[WC] Ba₂SrSi₆N₂O₁₂ in P3 (remark: doubtful: it includes the strain energy of another functional's geometry): energy of mixing from Ba3Si6N2O12 and Sr3Si6N2O12 in the P-3 structure = 1.200 meV/atom